Calculations on the La-Ni-Rh compound La8NiRh5 (I-4, no. 82) with r²SCAN yield a bulk modulus of 59 GPa.